Computed values

formula & system & functional & remark & shortest Pt–Pt interatomic distance across the vacancy [Å] \\
\hline
a Pt vacancy in a stack of amorphous HfO2 between Pt(111) electrodes & in the electrode's outer plane at interface 1, at a site bonded to 1 O + 9 Pt, 9.9×10¹³ per cm² & r2SCAN & one site in one model & 2.69 \\